Computed values

* monoclinic hafnium(IV) oxide, interstitial chromium diffusion, path: the lowest for long-range travel along one line, charge +3: r2SCAN (remark: a rival form or path lies close; the supercell may bias an open shell's anisotropy; not checked against measurements) strain derivative of the migration barrier for biaxial strain in the (001) plane (tensile positive) -176 meV/%, strain sensitivity of the diffusion (migration) barrier, ∂E$_m$/∂ε, uniaxial stress along [100], tension positive -45 meV/%